DFT results

PBE predicts that AlBAs2 (space group #115) (remark: doubtful: the cell and its end members may not have kept one structure) has a ΔH_mix relative to AlAs (F-43m) and BAs (F-43m) of 215.4 meV/atom.